First-principles data

Crystal	Symmetry	Case	Method	Average κL at 100 K (HSE06, BTE) [W/m·K]	LTC in the most thermally resistive direction at 100 K from the phonon Boltzmann equation at the HSE06 level [W/m·K]	HSE06 Boltzmann-transport lattice thermal conductivity anisotropy (highest/lowest direction) at 100 K	Mean relative phonon linewidth at 100 K (BTE, HSE06) [%]
CuPt-ordered GaAlAs2	R3m	temperature: 100	Boltzmann equation in the hybrid HSE06	197.11	178.80	1.15	0.07